DFT results

1. AuGaTe₃ (space group No. 2): r2SCAN+rVV10 elastic constant (C24) 22.5 GPa, elastic constant (C25) -1.6 GPa, elastic constant (C26) 1.0 GPa, elastic constant (C34) 9.5 GPa, elastic constant (C35) -2.5 GPa, elastic constant (C36) 3.1 GPa
2. Y₂HfCu₄Ge₄ (space group No. 71): r²SCAN field gradient Vzz (Y) 2.27 ×10²¹ V/m², field gradient's asymmetry (Y) 0.33, field gradient Vzz (Hf) -8.31 ×10²¹ V/m², field gradient's asymmetry (Hf) 0.74, quadrupole coupling size (Hf) 677 MHz, highest NQR line (Hf) 137 MHz